When a (001) film of CoNi2 (about 10 Å thick) is calculated with r2SCAN meta-GGA, the magnetic moment is 1.1 Bohr magnetons per atom. When Mn4FePtNi4 (P4/m) is calculated with HSE06 hybrid DFT, the magnetic moment is 2.3 Bohr magnetons per atom. When the (100) surface of SmOBr (P4/nmm) (3.9 Å film) is calculated with r2SCAN meta-GGA, the magnetic moment is 1.7 Bohr magnetons per atom. When MnPt7Ge2 (I4/mmm) is calculated with HSE06 hybrid DFT, the magnetic moment is 0.5 Bohr magnetons per atom. When a (110)-oriented CoFeTiV surface (F-43m) (6.1 Å slab) is calculated with DFT (PBEsol), the magnetic moment is 0.0 Bohr magnetons per atom. We ran DFT (PBEsol) on Co<sub>12</sub>CuPd<sub>3</sub> (P-6m2) and found that its magnetic moment is 1.3 Bohr magnetons per atom. We ran r2SCAN meta-GGA on Ce<sub>2</sub>Ni<sub>2</sub>Sn (Immm) and found that its magnetic moment is 0.3 Bohr magnetons per atom. When the (100) surface of CeCoGe (P4/nmm) (6.1 Å film) is calculated with DFT (PBEsol), the magnetic moment is 0.2 Bohr magnetons per atom. When CaCu<sub>3</sub>Ge<sub>2</sub>O<sub>12</sub>Si<sub>2</sub> (C2/m) is calculated with GAM, the magnetic moment is 0.1 Bohr magnetons per atom. We ran r2SCAN meta-GGA on a (010) slab of TlMnCl<sub>3</sub> (thallium manganese trichloride) (Pnma) (7.5 Å slab) and found that its magnetic moment is 1.0 Bohr magnetons per atom. We ran DFT (PBEsol) on a (100) film of Ir2CoNi (about 7 Å thick, with Fe for the outermost Co) (remark: doubtful: the run may have ended in a false, metastable or unconverged electronic or spin state) and found that its magnetic moment is 0.5 Bohr magnetons per atom. We ran MS1 on a (0001) film of Ru2Co5 (about 14 Å thick ({111} on the underlying cubic axes), with Cu for the outermost Ru) and found that its magnetic moment is 1.2 Bohr magnetons per atom. When InRh<sub>2</sub>U<sub>2</sub> (P4/mbm) is calculated with BEEF-vdW, the magnetic moment is 0.8 Bohr magnetons per atom. When As<sub>2</sub>Cr<sub>3</sub>Fe<sub>3</sub>Ge (P-62m) is calculated with r2SCAN meta-GGA (remark: doubtful: it relaxed to a cell whose proportions differ from the given one's by over 8%), the magnetic moment is 1.8 Bohr magnetons per atom. We ran PBEsol+SOC on the (11-20) surface of NdAlH6 (R-3m) (6.3 Å film) and found that its magnetic moment is 0.4 Bohr magnetons per atom. When CrZn4 (I4/m) is calculated with HSE12s, the magnetic moment is 0.8 Bohr magnetons per atom. We ran HSE12s on MgO<sub>3</sub>V (Cmcm) and found that its magnetic moment is 0.2 Bohr magnetons per atom. When the (110) surface of MnAl4 (I4/m) (4.4 Å film) is calculated with DFT-LDA, the magnetic moment is 0.5 Bohr magnetons per atom. When a (010)-oriented cupric molybdate-III surface (14.5 Å slab) is calculated with DFT (PBEsol) (remark: not the ground state; doubtful: two programs disagree under PBEsol), the magnetic moment is 0.2 Bohr magnetons per atom. We ran r2SCAN meta-GGA on a (11-20)-oriented Al<sub>4</sub>Ir<sub>2</sub>RhTi surface (R-3m) (10.7 Å slab) (remark: not the ground state) and found that its magnetic moment is 0.1 Bohr magnetons per atom. We ran DFT (PBEsol) on a (001)-oriented O<sub>3</sub>VZn surface (Pnma) (5.0 Å slab) and found that its magnetic moment is 0.2 Bohr magnetons per atom. We ran r2SCAN meta-GGA on a (110)-oriented CoFe<sub>2</sub>Ni<sub>4</sub> surface (I4/mmm) (7.0 Å slab) and found that its magnetic moment is 1.6 Bohr magnetons per atom. We ran SOGGA on B<sub>2</sub>Fe<sub>5</sub> (Cmmm) and found that its magnetic moment is 1.5 Bohr magnetons per atom. We ran HSEsol on a thin (111)-oriented layer of Mn<sub>3</sub>Rh (ca. 8 Å thick, outermost manganese exchanged for iron) (remark: doubtful: the cells may be in different spin or electronic states, so their differences needn't come from the stated change) and found that its magnetic moment is 2.8 Bohr magnetons per atom.